First-principles data

- BiSb3SeTe5 in Cm, #8, (010)-oriented surface, thickness t = 8.5 Å: revPBE theoretical minimum vertical band gap 1.027 eV
- ordered AgBiSe1.75S0.25 in R3m, #160: r²SCAN+D4 E_form -0.33 eV atom⁻¹